DFT results

Q: What does r2SCAN+U give for V2(SO4)3 in C2/c?
A: The shear modulus is 44.9 GPa, the Young's modulus is 113 GPa, the Poisson ratio is 0.26, the density is 3.24 g/cm³, the hydrostatic bulk modulus is 72.2 GPa and the universal anisotropy index is 1.1.

Q: What does r2SCAN shifted to the HSE06 gap give for trigonal SrPtRhO₆ in P312?
A: The refractive index at 589 nm (across c) is 1.91 and the refractive index at 589 nm (along c) is 2.38.

Q: What does r2SCAN+rVV10 give for C20H10Cl2N2O2 in P-1?
A: The formation energy is -0.14 eV/atom.

Task: estimate the r²SCAN result for orthorhombic Sr₂Ag₃Zn in Fmmm.
Answer: nearest neighbours (Ag–Zn) 2.62 Å and nearest neighbours (Sr–Ag) 3.38 Å